DFT results

| crystal | symmetry | lab value | functional | computed band gap [eV] |
|---|---|---|---|---|
| As$_2$TeSe$_2$ | #11 | As2TeSe2 (amorphous): optical gap 1.01 eV (optical absorption edge) | optB86b-vdW | 0.0 |
| RuSi26C27 | F-43m | - | HSE06 | 1.2 |